First-principles data

Ge-doped Σ9 (114)[1-10] symmetric tilt grain boundary of fcc Rh, 1.23 nm² per solute atom by r2SCAN (remark: only its sign was checked against measurements; the host has moments that may be an artifact; the fracture surfaces are metastable) -> ΔW_sep per solute atom (Rice-Wang), as-cleaved solute site, negative for embrittlement -1.07 eV, Δ(2γ_int), solute left at its as-cleaved site -0.14 J m-2
an O vacancy near the interface of SiO2 on the polar faces of GaN, 1.2 Å into the amorphous SiO2 from interface 1, the Ga face, (0001), of GaN against SiO2, total charge 0, reaction: the O vacancy + H2 → 2 H on its cations by HISS + transition-state theory with a kT/h prefactor (remark: one path at one site in one model; not checked against measurements) -> log10 kf (kf in s⁻¹, ZPE-corrected) at 125 °C -7.7, log10 kf (kf in s⁻¹, ZPE-corrected) at 400 °C 1.0, common logarithm of the zero-point-corrected back-reaction rate in s⁻¹ at 125 °C -23.0, common logarithm of the zero-point-corrected back-reaction rate in s⁻¹ at 400 °C -8.1
TiN/o-Hf0.5Zr0.5O2/TiN stack in short circuit ((001)-oriented Pca2_1 film, Ti-terminated (111) electrodes), t = 8 cation planes, cation-ordered alloy, rock-salt TiN strained to lattice-match the film, sharp single-domain model, P measured from the cubic fluorite phase, Mo substituted for the electrode metal in its first plane at the top interface, P directed toward the top interface by TASK on r²SCAN+rVV10 geometries (remark: the same calculation in HSE06 missed its lab check) -> electron Schottky barrier height with polarization pointing away from the interface 1.25 eV, electron Schottky barrier height with polarization pointing toward the interface 2.31 eV, Φp (P pointing away from the interface) 4.11 eV, hole Schottky barrier height with polarization pointing toward the interface 3.05 eV
reaction Co(tmeda)Cl2* → Co(tmeda)Cl* + Cl* on Co/Si-terminated CoSi(100) precovered with 5.1 CH3 per nm², 1.56 nm² cell, tmeda: tetramethylethylenediamine by harmonic transition-state theory on optB88-vdW//rev-vdW-DF2 (remark: the same calculation in rev-vdW-DF2 missed its lab check on clean surfaces' barriers; the barrier may be too high, as the path starts above the reactants' lowest state; may be too fast, as any rise to the separated fragments isn't counted) -> log10(kf/s⁻¹) at 200 °C 3.2, log10(kf/s⁻¹) at 300 °C 4.7, log10(kf/s⁻¹) at 400 °C 5.8, log10(reaction probability per collision from the gas) at 300 °C, site blocking by the layer ignored 0.0
elemental silicon in Fd-3m, perfect 60° dislocation with an interstitial Ni at its core,, Burgers vector 1/2⟨110⟩, line along ⟨110⟩, glide plane (111), core structure: glide set, with a 5/7 ring and its core atoms paired along the line, one defect per 15.4 Å of line by r2SCAN -> nearest-neighbour distance of Ni in the bulk, charge state 0 2.29 angstrom, Löwdin charge of Ni in the bulk, charge state 0 0.51 e, relaxation volume in the bulk, charge state 0 4.3 Å³
4H-carborundum in P6_3mc, pair made of a Si-on-C antisite and interstitial H, hexagonal C site, spin moment 0 μB in charge state +1 and 1 μB in charge state 0, metastable in charge state +1 by DD-r²SCAN (remark: one charge is never the lowest (negative U); such values missed their lab check) -> structural relaxation energy of the q = +1 state from the atomic positions of the q = 0 state 0.94 eV
O-vacancy–H complex near the SiO2/Si0.75Ge0.25(110) interface (Si0.75Ge0.25 strained to Si), d_int = 0.3 Å (in a-SiO2, from interface #1) by TASK (remark: one site in one model; shallow levels aren't counted) -> charge state with minimum formation energy at the Si0.75Ge0.25 VBM 1 e, equilibrium charge state with EF at the conduction band edge of Si0.75Ge0.25 -1 e
gold dialuminide in Fm-3m, Rh diffusing by the vacancy mechanism, Al-site substitutional–vacancy pair, vacancy also on the Al site by PBEsol on r²SCAN geometries (remark: not checked against measurements) -> vacancy–solute binding energy, positive for attraction 1.24 eV
amorphous GaZnO_x (Ga/Zn = 2/1), Zn atom (bonded to 5 O; to 4 O without the defect; 2.53 Å from the defect) at interstitial H (charge -1; as a hydroxyl; nearest metals Ga at 2.5 Å, Zn at 2.5 Å, Zn at 2.5 Å, Ga at 3.0 Å and Ga at 3.0 Å) by r2SCAN (remark: not checked against measurements; a learned potential made the glass; metals trap two of the electrons; includes a lasting rearrangement of the glass; without the cell's charged background, about 0.2 eV higher per unit of positive charge; with the core hole its sign may differ) -> initial-state Zn 1s core-level binding energy shift relative to the Zn average in the defect-free film -0.16 eV, Zn 1s BE shift (initial state only, same atom, defective minus pristine) -0.41 eV
aluminium nitride, pair made of Ca at the Al position and an Al monovacancy, spin magnetic moments of 0 and 1 μB in charge states 0 and -1, respectively by HSE06 (remark: a lower electronic state was found; such values missed their lab check) -> structural relaxation energy of the q = 0 state from the atomic positions of the q = -1 state 1.11 eV, Huang–Rhys factor in charge state 0, starting from the geometry of charge state -1 17, 1D effective phonon energy ħΩ, charge 0, 0/-1 CCD 59 meV, structural relaxation energy of the q = -1 state from the atomic positions of the q = 0 state 1.14 eV, Huang–Rhys factor in charge state -1, starting from the geometry of charge state 0 19, 1D effective phonon energy ħΩ, charge -1, 0/-1 CCD 55 meV
free-standing ZrO2 slab (parent phase: polar orthorhombic Pca21, orientation: (001), cation layers: 6), polar axis c, 1×2 cell, 2 OH⁻ on the positive face and 2 H⁺ on the negative face, co-doped with 1 Ta for Zr and 1 N for O per 53 Å² cell, dopants in the outermost cation layer at the negative face by one-shot HSE06 on r²SCAN+rVV10 orbitals and geometries (remark: not checked against measurements; sensitive to the arrangement of H; the k-mesh can miss a band edge) -> IE (positive polar face) 7.54 eV, ionization energy of the negative polar surface 7.77 eV, electron affinity (positive polarization face) 2.22 eV, depth of the conduction band minimum below the vacuum level of the negative polar face 2.45 eV, calculated band gap (counting any surface states) 5.31 eV
Si–O bond cleavage in Si(OSiH3)(OH)F-OSiH3 (SiO2 cluster model) by two HF molecules in aqueous solution, explicit solvation by 3 extra waters, 1 molar etchant in preassociated form, associative channel by ωB97M-V/SMD//B3LYP-D4 (remark: this method missed its lab check) -> Eel(product complex) − Eel(separated reactants) -72.1 kJ/mol
surface reaction Si3H8(a) → SiH3SiH2(a) + SiH3(a) on Si-terminated CoSi2(111) with Co preadsorbed at 5.4 atoms nm⁻², 1.12 nm² surface supercell by optB88-vdW//rev-vdW-DF2 (remark: the same calculation in rev-vdW-DF2 missed its lab check on clean surfaces' barriers; a pose with a barely broken bond is lower; an adsorbed state may be short-lived; it may split as it lands; the program warned about an electronic state; the path may rise further; only an estimate, as no saddle converged) -> activation energy from the adsorbed reactant 0.39 eV
bare bixbyite In2O3(111), F atom (in F5Mo; bonded to Mo; one of 2 alike) of reacted MoF6 (split into F5MoO (with O from the slab, on In) and F (on In)), coverage 0.56 per nm² by r²SCAN ΔSCF on r²SCAN+rVV10 geometries (remark: not checked against measurements; other products may be lower; less sure, as electrons probably drifted into a level that the hole pulls down) -> F 1s core-level shift (CLS) from the line of F bound to Mo in gas-phase MoF6 -1.97 eV, final-state contribution to the F 1s core-level shift relative to F bonded to Mo in gas-phase MoF6 -1.30 eV
niobium nitride (Nb4N3) in I4/mmm, Ni diffusing interstitially by optB86b-vdW on r²SCAN geometries (remark: not checked against measurements; a lower path may be missing) -> Em in the (001) plane 3.63 eV, upper bound on the migration barrier for three-dimensional diffusion 4.54 eV, dissolution energy of Ni at the rate-limiting saddle point (reference: bulk nickel) 5.48 eV
bare Ru(0001), W atom (bonded to 4 N, and to Ru of the surface) of intact adsorbed W(NtBu)2(NMe2)2, coverage 0.63 per nm² by RPBE ΔSCF on r²SCAN+rVV10 geometries (remark: not checked against measurements; partly dissociated, with a bond stretched by over 18%; at best metastable, as a reacted form is lower; less sure for a transition metal in a compound) -> core-level W 4f7/2 binding-energy shift (relative to W bonded to 4 N in gaseous W(NtBu)2(NMe2)2, after adding the adsorbate-free surface's work function) -0.79 eV
cubic Y2O3 in Ia-3, Ge on Y's site next to interstitial H, charge -1, spin 1/2, on the Y site with 6 O at a mean 2.28 Å, about C1 symmetry, nucleus: Ge with 2 O at 1.92 to 1.93 Å, part of the defect and with the most spin by r²SCAN on HSE06 geometries (remark: this charge is never the stable one; the isotropic part lacks core polarization) -> ⁷³Ge Fermi contact hyperfine interaction 36.7 MHz, ⁷³Ge axial hyperfine parameter b (defined by A∥ = a + 2b) -30.9 MHz
clean AlAs (110), neutral Te atom on As's site, surface cell area 1.36 nm² by r²SCAN+rVV10 -> avg. Te-host bond length (top atomic layer) 2.66 angstrom, d_mean of the Te–host bonds, Te in the 2nd atomic layer 2.69 angstrom, avg. Te-host bond length (Te in atomic layer 3) 2.70 angstrom, fourth-layer mean Te–host bond length 2.69 angstrom, mean distance from tellurium in the sixth atomic layer to its bonded host neighbours 2.68 angstrom
YAl3N4 in Cm, Cd on Al's site, an ordered alloy, on the 2a site with 4 N neighbours at a mean 1.96 Å by HSE06 (remark: not checked against measurements) -> luminescence band width at 300 K for capture of an electron by the defect with charge 0 0.48 eV
iridium monosilicide in Pnma, Rh diffusing by the vacancy mechanism, Rh_Si + V_Si start, lowest-energy pair with Rh on the Ir site, axes b < a < c by r2SCAN (remark: not checked against measurements; an upper bound; activation energies built on it missed their lab check) -> Em along [010] 0.79 eV, upper bound on the migration barrier for three-dimensional diffusion 1.96 eV, highest transition-state energy among the impurity hops, referenced to the ground-state impurity–vacancy complex 0.26 eV
AlN:As (wurtzite, 8.33% of anion sites substituted), free of stress, Al48N44As4 per cell, easiest unconstrained route found for 180° polarization switching in 48 formula units by PBEsol (remark: not checked against measurements) -> energy barrier for polarization reversal 82.5 meV per formula unit
carbon-doped BP (F-43m) with a dopant concentration of 6.7×10²⁰ atoms/cm³ (1.56% of the boron replaced), neutral dopants in a periodic supercell, undoped r2SCAN lattice parameters, without SOC by r2SCAN (remark: not checked against measurements; the mass is rough, as the band is strongly mixed) -> carrier group velocity at the Fermi surface divided by that of the pristine host band, corrected for the array's zone folding 1
gallium monoarsenide, interstitial Fe, minimum-energy configuration at every charge state by HSE06 -> minimum principal component of the elastic dipole tensor, charge state +1, Fermi level at the valence band maximum (positive for expansion) 3.6 eV, middle eigenvalue of the elastic dipole tensor, charge state +1, EF at the valence band maximum (positive for lattice expansion) 3.6 eV, most positive principal value of the elastic dipole tensor for charge state +1, Fermi level pinned at the VBM (positive for an expansive defect) 4.8 eV
gaseous CoBr2, name: cobalt dibromide by G0W0@ωB97X-D3(BJ)//ωB97X-D3(BJ) (remark: not checked against measurements) -> IE of occupied level 7, numbered from the top with degenerate levels merged 12.0 eV, IE of occupied level 8, numbered from the top with degenerate levels merged 12.1 eV, IE of occupied level 9, numbered from the top with degenerate levels merged 12.6 eV, IE of occupied level 10, numbered from the top with degenerate levels merged 13.9 eV, IE of occupied level 11, numbered from the top with degenerate levels merged 14.6 eV, IE of occupied level 12, numbered from the top with degenerate levels merged 15.1 eV
V_O–F pair near the orthorhombic Hf0.5Zr0.5O2(100)/amorphous SiO2 heterointerface, within orthorhombic-phase Hf0.5Zr0.5O2 at a distance of 1.8 Å from interface 2 by HSE06 (remark: one site in one model) -> net spin magnetic moment in charge state +1 0.00 μ_B, shortest bond length of the F atom, to Zr, charge state +1 2.125 angstrom, IAO charge of the F atom, charge state +1 -0.49 e
180°-twisted heterobilayer of CdCl2 atop HfSe2 with the stacking sequence AbC BaC, anion positions in capital letters, lowest plane first, strained to remove the lattice mismatch by optB86b-vdW (remark: not checked against measurements) -> potential step (top vacuum minus bottom vacuum) 28.5 mV, ω_shear (rigid layers) 12.6 cm⁻¹, out-of-plane rigid-layer mode frequency 29.2 cm⁻¹
Si-rich a-SiN:H with 13 at.% H (Si52N56H16 model), reaction Si-H + NH3 → Si-NH2 + H2 of one molecule with one Si-H bond, typical bond, 1.49 Å, Si bonded to 1 H, 2 N, 1 Si, leaving H bonded to 1 Si by r²SCAN+rVV10 (remark: not checked against measurements; the glass is a bond-switching model) -> insertion energy of the intact molecule from the gas phase to a site beside the bond in the empty glass 0.95 eV
amorphous LaAlO3, reaction Al-O + H2S → Al-SH + H-O of one molecule with one Al-O bond, at one 1.73 Å bond picked for a low transition state, with the attacked Al bonded to 4 O, and the leaving O to 2 Al and 1 La at angles of 114° and 138° to the bond by PBE0-D3(BJ) on r²SCAN+rVV10 geometries (remark: the same calculation in r2SCAN+rVV10 missed its lab check on reaction energies; a learned potential made the glass; other bonds change too; the search is unsure in glasses with a metal; the attacked bond doesn't fully break; includes a lasting rearrangement of the glass) -> ΔEr with respect to the isolated gas molecule and the empty glass host (exothermic if < 0) -0.04 eV
amorphous GaZnO_x (Ga/Zn = 1/2), O atom (bonded to 2 Ga and 1 Zn; 2.62 Å from the defect) at interstitial H (charge -1; as H on metal; nearest metals Zn at 1.7 Å, Ga at 1.7 Å, Ga at 2.7 Å, Zn at 2.8 Å and Zn at 3.1 Å) by r2SCAN (remark: not checked against measurements; a learned potential made the glass; usually not the lowest form at this charge; without the cell's charged background, about 0.2 eV higher per unit of positive charge; with the core hole its sign may differ) -> initial-state O 1s core-level binding energy shift relative to the O average in the defect-free film -0.01 eV, O 1s BE shift (initial state only, same atom, defective minus pristine) -0.11 eV
α-cristobalite SiO2(101) with 4.9 single silanols per nm², reaction O-AsCl2* + H2O → O-AsCl(OH)* + HCl (co-reactant's ligand exchange; following O-H* + AsCl3 → O-AsCl2* + HCl; the grafted As is bonded to one O of the surface), 1.63 nm² cell by transition-state theory on rev-vdW-DF2//r²SCAN+rVV10 (remark: r2SCAN+rVV10 missed its lab check on barriers; a higher saddle may lie on the way; the products lie above the transition state) -> log10 of the rate constant (s⁻¹) for reaction from the adsorbed state at 300 °C 4.2, log10 of the rate constant (s⁻¹) for reaction from the adsorbed state at 400 °C 5.4
Pt(cyclo[CCHCHCHCH]) adsorbed on Pt(111) by rev-vdW-DF2 (remark: an adsorbate's ring lies on the surface, and has nearly left its metal) -> total net Bader charge summed over the adsorbate atoms 0.09 e, work function change upon adsorption at one adsorbate per 1.29 nm² -0.89 eV, highest harmonic vibrational frequency of the adsorbate 3106 cm⁻¹
non-crystalline In–Ga–Zn oxide with [In]:[Ga]:[Zn] = 2:1:1, O atom (neighbours In at 2.08 Å (which has 6 O), In at 2.09 Å (6 O), In at 2.16 Å (6 O)), non-defective cell, melt-quench realization 8, spectrum broadened by 1 eV, photon energies calibrated using the experimental ZnO peak by r²SCAN with half a core hole (remark: not checked against measurements; a learned potential made the glass) -> X-ray absorption cross-section σ at O K-edge peak 1 of 2 1.11 Mb, O K-edge absorption cross section at the 2nd of 2 peaks 0.95 Mb